the gas-phase protolysis SiH3N(CH3)2 + H2O2 → SiH2(N(CH3)2)(OOH) + H2; ωB97M-V//ωB97X-D3(BJ); quantum tunnelling correction factor at 100 °C from the Eckart model for the highest transition state 2.9; quantum tunnelling correction factor at 200 °C from the Eckart model for the highest transition state 1.9; quantum tunnelling correction factor at 300 °C from the Eckart model for the highest transition state 1.5; quantum tunnelling correction factor at 400 °C from the Eckart model for the highest transition state 1.3
gas-phase protolysis MoH2(EtCp)2 + HCOOH → MoH2(EtCp)(HCOO) + EtCpH, EtCpH: 1-ethylcyclopentadiene; ωB97M-V//ωB97X-D3(BJ); quantum tunnelling correction factor at 100 °C from the Eckart model for the highest transition state 1; quantum tunnelling correction factor at 200 °C from the Eckart model for the highest transition state 1; quantum tunnelling correction factor at 300 °C from the Eckart model for the highest transition state 1; quantum tunnelling correction factor at 400 °C from the Eckart model for the highest transition state 1
gas-phase formation of Ga(C2H5)Cl2 and C2H6 from Ga(C2H5)2Cl and HCl by protonolysis; ωB97M-V//ωB97X-D3(BJ); quantum tunnelling correction factor at 100 °C from the Eckart model for the highest transition state 2; quantum tunnelling correction factor at 200 °C from the Eckart model for the highest transition state 1.5; quantum tunnelling correction factor at 300 °C from the Eckart model for the highest transition state 1.3; quantum tunnelling correction factor at 400 °C from the Eckart model for the highest transition state 1.2
the gas-phase protolysis SiH3N(CH3)2 + CH3SH → SiH2(N(CH3)2)(SCH3) + H2; ωB97M-V//ωB97X-D3(BJ); quantum tunnelling correction factor at 100 °C from the Eckart model for the highest transition state 2.1; quantum tunnelling correction factor at 200 °C from the Eckart model for the highest transition state 1.6; quantum tunnelling correction factor at 300 °C from the Eckart model for the highest transition state 1.3; quantum tunnelling correction factor at 400 °C from the Eckart model for the highest transition state 1.2
gas-phase ligand exchange Ru(acac)2(CO)2 + Al(CH3)2Cl → Ru(acac)Cl(CO)2 + Al(acac)(CH3)2, acac: acetylacetonate; ωB97M-V//ωB97X-D3(BJ) (ωB97X-V for some structures); quantum tunnelling correction factor at 100 °C from the Eckart model for the highest transition state 1; quantum tunnelling correction factor at 200 °C from the Eckart model for the highest transition state 1; quantum tunnelling correction factor at 300 °C from the Eckart model for the highest transition state 1; quantum tunnelling correction factor at 400 °C from the Eckart model for the highest transition state 1
the gas-phase protolysis Mo(OH)2Cl2 + H2O → Mo(OH)3Cl + HCl; ωB97M-V//ωB97X-D3(BJ); quantum tunnelling correction factor at 100 °C from the Eckart model for the highest transition state 1; quantum tunnelling correction factor at 200 °C from the Eckart model for the highest transition state 1; quantum tunnelling correction factor at 300 °C from the Eckart model for the highest transition state 1; quantum tunnelling correction factor at 400 °C from the Eckart model for the highest transition state 1
gas-phase formation of Ga(CH3O)2(CH3) and CH4 from Ga(CH3O)(CH3)2 and CH3OH by protonolysis; ωB97M-V//ωB97X-D3(BJ); quantum tunnelling correction factor at 100 °C from the Eckart model for the highest transition state 4.2; quantum tunnelling correction factor at 200 °C from the Eckart model for the highest transition state 2.3; quantum tunnelling correction factor at 300 °C from the Eckart model for the highest transition state 1.7; quantum tunnelling correction factor at 400 °C from the Eckart model for the highest transition state 1.5
gas-phase formation of Ru(CH3O)Cl(CO)3 and HCl from RuCl2(CO)3 and CH3OH by protonolysis; ωB97M-V//ωB97X-D3(BJ) (ωB97X-V for some structures); quantum tunnelling correction factor at 100 °C from the Eckart model for the highest transition state 1; quantum tunnelling correction factor at 200 °C from the Eckart model for the highest transition state 1; quantum tunnelling correction factor at 300 °C from the Eckart model for the highest transition state 1; quantum tunnelling correction factor at 400 °C from the Eckart model for the highest transition state 1
gas-phase addition pathway from MoOCl4 + HCOOH to Mo(HCOO)(OH)Cl4; ωB97M-V//ωB97X-D3(BJ); quantum tunnelling correction factor at 100 °C from the Eckart model for the highest transition state 1; quantum tunnelling correction factor at 200 °C from the Eckart model for the highest transition state 1; quantum tunnelling correction factor at 300 °C from the Eckart model for the highest transition state 1; quantum tunnelling correction factor at 400 °C from the Eckart model for the highest transition state 1
the gas-phase ligand exchange Nb(C2H5)F4 + Zn(C2H5)2 → Nb(C2H5)2F3 + Zn(C2H5)F; ωB97M-V//ωB97X-D3(BJ); quantum tunnelling correction factor at 100 °C from the Eckart model for the highest transition state 1; quantum tunnelling correction factor at 200 °C from the Eckart model for the highest transition state 1; quantum tunnelling correction factor at 300 °C from the Eckart model for the highest transition state 1; quantum tunnelling correction factor at 400 °C from the Eckart model for the highest transition state 1
gas-phase formation of Mo(CH2CHCH2)3Cl and CH3CHCH2 from Mo(CH2CHCH2)4 and HCl by protonolysis; ωB97M-V//ωB97X-D3(BJ); quantum tunnelling correction factor at 100 °C from the Eckart model for the highest transition state 2.4; quantum tunnelling correction factor at 200 °C from the Eckart model for the highest transition state 1.7; quantum tunnelling correction factor at 300 °C from the Eckart model for the highest transition state 1.4; quantum tunnelling correction factor at 400 °C from the Eckart model for the highest transition state 1.3
the gas-phase protolysis In(CH3)3 + CH3CH(CH3)OH → In(CH3CH(CH3)O)(CH3)2 + CH4; ωB97M-V//ωB97X-D3(BJ); quantum tunnelling correction factor at 100 °C from the Eckart model for the highest transition state 3.4; quantum tunnelling correction factor at 200 °C from the Eckart model for the highest transition state 2.1; quantum tunnelling correction factor at 300 °C from the Eckart model for the highest transition state 1.7; quantum tunnelling correction factor at 400 °C from the Eckart model for the highest transition state 1.4
gas-phase formation of GeCl2I2 and HCl from GeCl3I and HI by protonolysis; ωB97M-V//ωB97X-D3(BJ); quantum tunnelling correction factor at 100 °C from the Eckart model for the highest transition state 1.2; quantum tunnelling correction factor at 200 °C from the Eckart model for the highest transition state 1.1; quantum tunnelling correction factor at 300 °C from the Eckart model for the highest transition state 1.1; quantum tunnelling correction factor at 400 °C from the Eckart model for the highest transition state 1.1
the gas-phase ligand exchange WHF5 + AlH3 → WH2F4 + AlH2F; ωB97M-V//ωB97X-D3(BJ); quantum tunnelling correction factor at 100 °C from the Eckart model for the highest transition state 1; quantum tunnelling correction factor at 200 °C from the Eckart model for the highest transition state 1; quantum tunnelling correction factor at 300 °C from the Eckart model for the highest transition state 1; quantum tunnelling correction factor at 400 °C from the Eckart model for the highest transition state 1
vapor-phase ligand metathesis of MoO2I2 with SiCl4 giving MoO2ClI and SiCl3I; ωB97M-V//ωB97X-D3(BJ); quantum tunnelling correction factor at 100 °C from the Eckart model for the highest transition state 1; quantum tunnelling correction factor at 200 °C from the Eckart model for the highest transition state 1; quantum tunnelling correction factor at 300 °C from the Eckart model for the highest transition state 1; quantum tunnelling correction factor at 400 °C from the Eckart model for the highest transition state 1